Computed values

- amorphous InGaZnO4, In atom (bonded to 5 O; to 6 O without the defect; 2.66 Å from the defect) at an O vacancy holding one H (charge -1; as H on metal; the missing O was bonded to 3 In and 1 Ga; nearest metals Ga at 2.0 Å, Ga at 2.2 Å, In at 2.3 Å, In at 2.3 Å and In at 2.9 Å): HSE06 on r²SCAN geometries (remark: such values missed their lab check, which had only other elements; a learned potential made the glass; metals trap two of the electrons, and in HSE06 such forms are almost never as stable as charge +1; includes a lasting rearrangement of the glass) QCC C_Q for In-115 261 MHz